{"compound": "gas-phase ion-pair formation e⁻ + InEt3 → InEt2⁺ + C2H5⁻ + e⁻", "method": "B2GP-PLYP-D3(BJ)//ωB97X-D3(BJ)", "remark": "not checked against measurements", "thermochemical threshold energy at 0 K [eV]": 8.35}
{"compound": "the gas-phase dissociative electron attachment e⁻ + PdOBr → PdO⁻ + Br", "method": "ωB97M-V//ωB97X-D3(BJ)", "remark": "not checked against measurements", "thermochemical threshold energy at 0 K [eV]": 0.86}
{"compound": "the gas-phase dissociative ionization e⁻ + ZnCl2(PMe3) → ZnCl2 + PMe3⁺ + 2 e⁻", "method": "r²SCAN-D4//ωB97X-D3(BJ)", "remark": "not checked against measurements", "thermochemical threshold energy at 0 K [eV]": 8.65}
{"compound": "the gas-phase dissociative electron attachment e⁻ + AlMe(SiH3) → Al(SiH3)⁻ + CH3", "method": "B2GP-PLYP-D3(BJ)//ωB97X-D3(BJ)", "remark": "not checked against measurements", "thermochemical threshold energy at 0 K [eV]": 1.43}
{"compound": "gas-phase electron-impact dissociative ionization SnCl₂(OH) + e⁻ → OH⁺ + SnCl₂ + 2e⁻", "method": "B2GP-PLYP-D3(BJ)//ωB97X-D3(BJ)", "remark": "not checked against measurements", "thermochemical threshold energy at 0 K [eV]": 14.69}
{"compound": "ion-pair production in the gas phase (e + RuOBr₃ → RuBr₃⁺ + O⁻ + e)", "method": "CCSD(T)//ωB97X-D3(BJ)", "remark": "not checked against measurements; some of this molecule's thresholds have a large triples correction; a ground state's spin is unsure", "thermochemical threshold energy at 0 K [eV]": 12.06}
{"compound": "gas-phase EI fragmentation pathway SiHClBr₂ + e⁻ → SiClBr₂ + H⁺ + 2e⁻", "method": "ωB97M-V//ωB97X-D3(BJ)", "remark": "not checked against measurements", "thermochemical threshold energy at 0 K [eV]": 17.26}
{"compound": "dissociative electron attachment to gas-phase CHClI₂ yielding I⁻ and CHClI", "method": "ωB97M-V//ωB97X-D3(BJ)", "remark": "not checked against measurements", "thermochemical threshold energy at 0 K [eV]": -1.10}
{"compound": "the gas-phase dissociative electron attachment e⁻ + Ir(Me-amd)(C2H4)2 → Ir(Me-amd)(C2H4)⁻ + C2H4", "system": "Me-amd: N,N'-dimethylacetamidinato", "method": "PBE0-D3(BJ)//ωB97X-D3(BJ)", "remark": "not checked against measurements", "thermochemical threshold energy at 0 K [eV]": 1.31}
{"compound": "the gas-phase dissociative ionization e⁻ + PH2(NEtMe) → PH(NEtMe) + H⁺ + 2 e⁻", "method": "r²SCAN-D4//ωB97X-D3(BJ)", "remark": "not checked against measurements", "thermochemical threshold energy at 0 K [eV]": 16.58}
{"compound": "ion-pair production in the gas phase (e + GeH₂Cl₂ → GeHCl₂⁺ + H⁻ + e)", "method": "ωB97M-V//ωB97X-D3(BJ)", "remark": "not checked against measurements", "thermochemical threshold energy at 0 K [eV]": 10.78}
{"compound": "gas-phase ion-pair formation e⁻ + Ir(MeCp)(CO)2 → Ir(CO)2⁻ + MeCp⁺ + e⁻", "method": "PBE0-D3(BJ)//ωB97X-D3(BJ)", "remark": "not checked against measurements; a ground state's spin is unsure", "thermochemical threshold energy at 0 K [eV]": 9.96}
{"compound": "gas-phase dissociative ionization e⁻ + ZnMe2(SMe2) → ZnMe(SMe2) + CH3⁺ + 2 e⁻", "method": "r²SCAN-D4//ωB97X-D3(BJ)", "remark": "not checked against measurements", "thermochemical threshold energy at 0 K [eV]": 13.08}
{"compound": "gas-phase dissociative ionization e⁻ + i-C3F7I → CF3CFICF2⁺ + F + 2 e⁻", "system": "parent molecule: heptafluoro-2-iodopropane", "method": "ωB97M-V//ωB97X-D3(BJ)", "thermochemical threshold energy at 0 K [eV]": 13.50}
{"compound": "gas-phase dissociative ionization e⁻ + CoCp(N2) → Co(N2) + Cp⁺ + 2 e⁻", "method": "ωB97M-V//ωB97X-D3(BJ)", "remark": "not checked against measurements; a ground state's spin is unsure; spin-contaminated", "thermochemical threshold energy at 0 K [eV]": 12.00}
{"compound": "gas-phase dissociative electron attachment e⁻ + HfCl2(OEt) → HfCl(OEt) + Cl⁻", "method": "CCSD(T)//ωB97X-D3(BJ)", "remark": "not checked against measurements; the spin-orbit correction may lower a closed shell slightly too much", "thermochemical threshold energy at 0 K [eV]": 1.46}
{"compound": "the gas-phase dissociative electron attachment e⁻ + Nb(SH)4 → Nb(SH)3 + SH⁻", "method": "ωB97M-V//ωB97X-D3(BJ)", "remark": "not checked against measurements", "thermochemical threshold energy at 0 K [eV]": 1.13}
{"compound": "gas-phase DI channel e⁻ + GeHFCl₂ → 2e⁻ + GeHCl₂⁺ + F", "method": "B2GP-PLYP-D3(BJ)//ωB97X-D3(BJ)", "remark": "not checked against measurements", "thermochemical threshold energy at 0 K [eV]": 13.42}
{"compound": "the gas-phase dissociative ionization e⁻ + GaMe2(dmae) → GaMe2⁺ + dmae + 2 e⁻", "system": "dmae: 2-dimethylaminoethoxo", "method": "ωB97M-V//ωB97X-D3(BJ)", "remark": "not checked against measurements", "thermochemical threshold energy at 0 K [eV]": 10.60}
{"compound": "gas-phase ion-pair formation e⁻ + CrMe → Cr⁺ + CH3⁻ + e⁻", "method": "CCSD(T)//ωB97X-D3(BJ)", "remark": "not checked against measurements", "thermochemical threshold energy at 0 K [eV]": 8.71}
{"compound": "gas-phase DI channel e⁻ + NiPr₂ → 2e⁻ + (CH₃)₂CHNC(CH₃)₂⁺ + H", "system": "parent molecule: diisopropylaminyl radical", "method": "ωB97M-V//ωB97X-D3(BJ)", "remark": "not checked against measurements", "thermochemical threshold energy at 0 K [eV]": 9.30}
{"compound": "gas-phase dissociative electron attachment e⁻ + BMeCl2 → BMeCl + Cl⁻", "method": "B2GP-PLYP-D3(BJ)//ωB97X-D3(BJ)", "remark": "not checked against measurements", "thermochemical threshold energy at 0 K [eV]": 1.63}
{"compound": "Sb⁻ + F channel of DEA to gaseous SbF", "method": "CCSD(T)//ωB97X-D3(BJ)", "remark": "not checked against measurements", "thermochemical threshold energy at 0 K [eV]": 3.10}
{"compound": "gas-phase ion-pair formation e⁻ + ZnCl2(py) → ZnCl(py)⁺ + Cl⁻ + e⁻", "system": "py: pyridine", "method": "r²SCAN-D4//ωB97X-D3(BJ)", "remark": "not checked against measurements", "thermochemical threshold energy at 0 K [eV]": 6.81}
{"compound": "the gas-phase dissociative ionization e⁻ + SiH(NH2)2 → Si(NH2)2 + H⁺ + 2 e⁻", "method": "B2GP-PLYP-D3(BJ)//ωB97X-D3(BJ)", "remark": "not checked against measurements", "thermochemical threshold energy at 0 K [eV]": 15.27}
{"compound": "gas-phase ion-pair formation e⁻ + GaMe2(OiPr) → GaMe(OiPr)⁺ + CH3⁻ + e⁻", "method": "B2GP-PLYP-D3(BJ)//ωB97X-D3(BJ)", "remark": "not checked against measurements", "thermochemical threshold energy at 0 K [eV]": 9.48}
{"compound": "gas-phase EI fragmentation pathway SOF + e⁻ → SO + F⁺ + 2e⁻", "method": "PBE0-D3(BJ)//ωB97X-D3(BJ)", "remark": "not checked against measurements", "thermochemical threshold energy at 0 K [eV]": 21.05}
{"compound": "gas-phase dissociative electron attachment e⁻ + TiCl3(NHMe) → TiCl3 + NHMe⁻", "method": "r²SCAN-D4//ωB97X-D3(BJ)", "remark": "not checked against measurements", "thermochemical threshold energy at 0 K [eV]": 3.09}
{"compound": "gas-phase dissociative ionization e⁻ + BH2Et → BH2 + C2H5⁺ + 2 e⁻", "method": "ωB97M-V//ωB97X-D3(BJ)", "remark": "not checked against measurements", "thermochemical threshold energy at 0 K [eV]": 12.40}
{"compound": "non-resonant production of the fragment ion pair Fe⁺ + O₂CH⁻ by electron impact on gaseous Fe(O₂CH)", "method": "ωB97M-V//ωB97X-D3(BJ)", "remark": "not checked against measurements; a ground state's spin is unsure", "thermochemical threshold energy at 0 K [eV]": 8.17}
{"compound": "the gas-phase ion-pair formation e⁻ + RuCl(CO) → Ru(CO)⁺ + Cl⁻ + e⁻", "method": "PBE0-D3(BJ)//ωB97X-D3(BJ)", "remark": "not checked against measurements; a ground state's spin is unsure", "thermochemical threshold energy at 0 K [eV]": 7.66}
{"compound": "the gas-phase ion-pair formation e⁻ + MoO2Cl(NEtMe) → MoOCl(NEtMe)⁺ + O⁻ + e⁻", "method": "ωB97M-V//ωB97X-D3(BJ)", "remark": "not checked against measurements", "thermochemical threshold energy at 0 K [eV]": 12.21}